We ran r2SCAN with half a core hole on an O atom (of a hydroxyl; neighbours Ga at 1.93 Å (which has 4 O), In at 2.21 Å (5 O); H at 0.974 Å; 0.97 Å from the defect) at interstitial H (charge +1; as a hydroxyl; nearest metals Ga at 2.4 Å, Ga at 2.6 Å, In at 2.6 Å, Zn at 2.8 Å and In at 3.3 Å) in amorphous mixed oxide of indium, gallium and zinc in the atomic proportions 1:4:1 (broadening = 1 eV, energy calibrated to expt. ZnO peak) (remark: such values missed their lab check; a learned potential made the glass; includes a lasting rearrangement of the glass) and found that its onset of the O K-edge absorption (where the cross-section reaches 0.25 Mb) is 533.75 eV, its centroid of the O K-edge absorption (over 528 to 548 eV) is 540.04 eV, its peak energy of the O K-edge absorption (1st of 3 peaks) is 535.3 eV, its peak energy of the O K-edge absorption (2nd of 3 peaks) is 538.3 eV and its peak energy of the O K-edge absorption (3rd of 3 peaks) is 545.5 eV.

We ran r2SCAN with half a core hole on an O atom (neighbours Zn at 1.90 Å (which has 3 O), Zn at 1.92 Å (3 O), Zn at 1.97 Å (4 O), Zn at 2.08 Å (4 O); 2.61 Å from the defect) at an O vacancy (charge +2; the missing O was bonded to 1 Ga and 3 Zn; nearest metals Zn at 2.3 Å, Zn at 2.4 Å, Ga at 2.7 Å, Zn at 2.7 Å and Zn at 3.2 Å) in amorphous Ga-Zn oxide (Ga:Zn = 1:5) (1 eV broadening, energy scale calibrated to ZnO's measured peak) (remark: such values missed their lab check; a learned potential made the glass) and found that its onset of the O K-edge absorption (where the cross-section reaches 0.25 Mb) is 532.50 eV, its centroid of the O K-edge absorption (over 528 to 548 eV) is 538.68 eV and its peak energy of the O K-edge absorption (the only peak) is 535.0 eV.